Al(CH3)I* → AlI* + CH3* on Mo(321)
functional: harmonic transition-state theory on RPBE//rev-vdW-DF2
remark: no saddle, as the path falls straight to the products; a reactant or product has no intact minimum
log10 of the backward rate constant in s⁻¹ (300 °C, per site at unit coverages): 2.6

gas-phase reaction SiBr2Cl2 → SiBrCl2 + Br
functional: rev-vdW-DF2//PBE0-D3(BJ)
reaction enthalpy at 298 K: 356.0 kJ/mol

RuAl (Pm-3m), randomly placed Ru vacancies, 11.8 per 100 lattice sites, or 24% of the Ru sites
functional: DFT-PBEsol
shortest distance from Ru to the nearest Ru: 2.87 Å
shortest distance from Ru to the nearest Al: 2.43 Å
shortest distance from Al to the nearest Al: 2.82 Å

wurtzite (B4) ZnO with a bare (10-10) surface, N atom (in C6H18HfN3; bonded to 2 C and Hf) of the adsorbed product of the step Hf(NMe2)4 → Hf(NMe2)3* + NMe2*, coverage 0.75 per nm²
functional: PBEsol ΔSCF on r2SCAN+rVV10 geometries
remark: its lab check passed, but had no case like this; the product may have lower forms
core-level N 1s binding energy (from the vacuum level of the adsorbate-free surface, calibrated to one measured line): 403.07 eV

adsorbate-free (010) face of NiSi (Miller indices referred to the Pnma cell with b shortest), MoCl5 adsorbed on a full inhibitor layer of aniline (bound by aniline → C6H6N* + H*; 2.7 per nm²), 1.13 nm² cell
functional: rev-vdW-DF2//r2SCAN+rVV10
remark: not checked against measurements; the slab has a lower form
molecular adsorption energy (negative if bound): -2.04 eV

HCO/Al3Ta(110) (Al-terminated)
functional: rev-vdW-DF2
shortest bond from adsorbate C to surface Al: 2.08 Å
shortest bond from adsorbate C to surface Ta: 2.14 Å
shortest bond from adsorbate O to surface Al: 1.87 Å
C-H bond length within the adsorbate: 1.10 Å
C-O bond length within the adsorbate: 1.50 Å

ligand-exchange equilibrium [Fe(H2O)6]³⁺ + SO3²⁻ ⇄ [Fe(SO3)(H2O)5]⁺ + H2O in aqueous medium, ligand, in any protonation state: sulfite
functional: r2SCAN-D4/SMD//B3LYP-D4 with no outer waters
remark: the same calculation in ωB97M-V/SMD missed its lab check; the method's mean absolute error on like measurements is 8.8 log units
log10 of the binding constant at 25 °C: 33.2

aluminium (Al) (Fm-3m), surface step with line direction [010] on the (100) plane, unreconstructed, one layer high, from the vicinal (701) surface with terraces 14.1 Å wide, for the Al atom with 6 neighbours within 3.41 Å
functional: DFT-PBEsol
outward displacement from the bulk site (normal to the vicinal surface): -0.15 Å
mean change in its bond lengths from the bulk: -2.5 %

Cu(111) (clean surface), reaction AlMe3 → C3H8Al* + H* (by C-H scission; AlMe3 = trimethylaluminium) at a full inhibitor layer of acetic acid (bound by AcOH → C2H3O2* + ½ H2; 6.7 per nm²), less one molecule per cell,, 1.48 nm² cell, gas at 10 Pa
functional: transition-state theory on r2SCAN+rVV10
remark: not checked against measurements; assumes that the H is carried off; the inhibitors move aside, over an unknown barrier; with estimated vibrations
log10 of the net rate per site in s⁻¹, ignoring competing reactions (150 °C): -4.5
log10 of the net rate per site in s⁻¹, ignoring competing reactions (250 °C): -2.4
log10 of the net rate per site in s⁻¹, ignoring competing reactions (350 °C): -2.0

copper interstitial in amorphous SnO2, charge +2, Fermi level at mid-gap, mean over cells' lowest sites
functional: PBEsol on r2SCAN geometries
remark: not checked against measurements; a learned potential made the glass
solution energy (against bulk Cu): -1.73 eV
solution energy (against a free Cu atom): -5.81 eV

TiTaN2 (I4_1/amd), substitutional ruthenium impurity at the titanium site (Ru_Ti), an ordered alloy
functional: DFT (r2SCAN)
Bader charge of Ru: 0.13 e
magnetic moment of Ru: 0.0 μB
relaxation volume: 5.7 Å³
shortest Ru-N distance: 1.93 Å
shortest Ru-Ti distance: 2.50 Å

missing oxygen atom in amorphous In-Zn oxide with an In-to-Zn atomic ratio of 1:1, mean over 3 sites with 4 In around the O site
functional: hybrid DFT (HSE06)
remark: a learned potential made the glass; not checked against measurements; the RPA puts such levels lower in energy; leaves out sites that trap nothing; some of its traps are shallow in r2SCAN, and may ionise in a larger cell
transition level below conduction band (+2/0): -0.12 eV
transition level below conduction band (+2/0, after any downhill hop at each charge): -0.29 eV
transition level below conduction band (+2/0, with both charges kept at one site): -0.11 eV

face-centered cubic gold, titanium at a substitutional site (Ti_Au)
functional: RPBE
remark: the same calculation in PBEsol missed its lab check
relaxation volume: -1.9 Å³
slope of the formation energy with tensile biaxial strain in the (111) plane: 8 meV/%
slope of the formation energy with tensile strain under uniaxial stress along [100]: 1 meV/%

gaseous SiH(CF3), name: hydrido(trifluoromethyl)silicon
functional: binary-encounter-Bethe (BEB) theory on Hartree-Fock orbitals with an ωB97M-V threshold
remark: not checked against measurements
peak total electron-impact ionization cross section: 7.53 Å²
electron energy at the peak of the ionization cross section: 94 eV

amorphous Al2O3 with 7.2 OH per nm², reaction [C5H9O2]* + MoO2Cl2 → Cl* + [C5H9O2]MoO2Cl at a full inhibitor layer of pivalic acid (bound by tBuCOOH + OH* → C5H9O2* + H2O; 3.6 per nm²), less one molecule per cell,, 1.11 nm² cell, gas at 10 Pa
functional: transition-state theory on r2SCAN+rVV10
remark: not checked against measurements; from a constrained structure, not a true saddle; one patch of a glass that a learned potential made; the products lie above the transition state; the slab has a lower form; with estimated vibrations
log10 of the net rate per site in s⁻¹, ignoring competing reactions (250 °C): -9.7
log10 of the net rate per site in s⁻¹, ignoring competing reactions (400 °C): -7.6
log10 of the net rate per site in s⁻¹, ignoring competing reactions (550 °C): -6.2

gaseous InH2(OMe), name: dihydrido(methoxo)indium
functional: r2SCAN-D4//ωB97X-D3(BJ)
remark: not checked against measurements
vertical ionization energy: 9.44 eV
adiabatic ionization energy: 8.59 eV
vertical electron affinity: 0.25 eV
adiabatic electron affinity: 0.81 eV
anion vertical detachment energy: 1.57 eV

amorphous SiO2 on rutile SnO2(101), O atom (bonded to 2 Si at 1.62 to 1.63 Å with an angle of 152°; 5.0 Å into the amorphous SiO2 from the interface) in a stack
functional: PBEsol ΔSCF on HSE06 geometries
remark: atoms' shifts narrowly missed their lab check; one small model of the interface; includes this model's interface dipole
core-level O 1s binding-energy shift (relative to the mean line inside the rutile SnO2): 1.29 eV
initial-state part of the O 1s shift (relative to the mean line inside the rutile SnO2): -0.45 eV
final-state (screening) part of the O 1s shift (relative to the mean line inside the rutile SnO2): 1.74 eV

SiI3OH adsorbed on Si-terminated tetragonal MoSi2(112)
functional: r2SCAN+rVV10//rev-vdW-DF2
remark: the same calculation in rev-vdW-DF2 missed its lab check
adsorption energy (negative if bound): -0.89 eV
formation energy (against H2O(g), SiH4(g), HI(g) and H2(g)): -3.85 eV

amorphous oxide with a metal composition of In:Ga:Zn = 2:3:1, O atom (neighbours Ga at 1.86 Å (which has 4 O), Ga at 1.91 Å (3 O), In at 2.09 Å (6 O); 3.94 Å from the defect) at an O vacancy holding one H (charge 0; as H on metal; the missing O was bonded to 1 In, 1 Ga and 1 Zn; nearest metals In at 1.9 Å, Zn at 2.1 Å, Ga at 2.3 Å, In at 3.3 Å and In at 3.4 Å)
functional: DFT (r2SCAN)
remark: a learned potential made the glass; it may ionize in a larger cell; this form is never the stable one in HSE06
net s spin on the atom (in its PAW sphere): 0.006 electrons
net p spin on the atom (in its PAW sphere): 0.041 electrons

amorphous InGaZnO4 of low density (4.75 g/cm³), Zn atom (bonded to 4 O; 3.82 Å from the defect) at an O vacancy holding two H (charge 0; as two H on metals; the missing O was bonded to 2 In and 1 Ga; nearest metals Ga at 1.9 Å, In at 2.3 Å, In at 2.3 Å, In at 3.5 Å and Zn at 4.0 Å)
functional: LAK on r2SCAN geometries
remark: such values missed their lab check; a learned potential made the glass
quadrupole coupling C_Q of ⁶⁷Zn: 22.4 MHz

product complex of the gas-phase reaction MoF6 + Si(OH)(NH2)3 → Mo(OSi(NH2)3)F5 + HF, singlet; second reactant: a molecular model of a silanol on nitride; surface modeled: silicon nitride
functional: ωB97X-D3(BJ)
entropy at 298 K and 1 bar relative to the separated reactants: -155.3 J/(mol K)
total Hirshfeld charge on the first reactant's atoms: -0.24 e

Ga2O3 in the amorphous phase, Ga atom (bonded to 4 O; 3.92 Å from the defect) at an O vacancy (charge 0; the missing O was bonded to 4 Ga; nearest metals Ga at 1.5 Å, Ga at 1.8 Å, Ga at 2.3 Å, Ga at 2.3 Å and Ga at 3.4 Å)
functional: LAK on r2SCAN geometries
remark: such values missed their lab check; a learned potential made the glass
quadrupole coupling C_Q of ⁷¹Ga: -17.8 MHz

reaction Co(Cp)* → Co(cyclo[CCHCHCHCH])* + H* on Al/Co-terminated CoAl(110)
functional: RPBE//rev-vdW-DF2
remark: may include the slab's own magnetism
activation barrier from the adsorbed reactant: 1.37 eV

amorphous In-Ga-Zn oxide (In:Ga:Zn = 3:1:2), O atom (neighbours Zn at 1.97 Å (which has 3 O), Zn at 2.00 Å (4 O), Zn at 2.09 Å (4 O), In at 2.10 Å (5 O); 2.43 Å from the defect) at an O vacancy (charge 0; the missing O was bonded to 2 In and 2 Zn; nearest metals Zn at 1.7 Å, In at 2.0 Å, Zn at 2.3 Å, In at 2.5 Å and In at 3.2 Å)
functional: r2SCAN with half a core hole
remark: such values missed their lab check; a learned potential made the glass; it may ionize in a larger cell
shift of the onset of the O K-edge absorption (relative to the same atom without the defect): 0.10 eV
shift of the centroid of the O K-edge absorption (relative to the same atom without the defect): -0.27 eV